Calculations on cubic KRbU2O6 (Fm-3m) (+2% uniaxial strain along [111]) with GGA-PBEsol yield an optical absorption threshold at 10 per micron of 3.093 eV, a reflectance R at λ = 589 nm of 17.44 %, a real part of the complex refractive index at 589 nm of 2.434, an extinction coefficient k at 589 nm of 0.002, a real part of the complex refractive index at 193 nm of 1.802 and an extinction coefficient k at 193 nm of 1.174.
Calculations on tetragonal TaAu3 (I4/mmm) with GGA-PBEsol yield an incompressibility of 210 GPa.